Computed values

Q: What does r2SCAN+U and HSE06 give for tetragonal Mn2FeF6 (P42/mnm)?
A: The static dielectric constant is 7.3.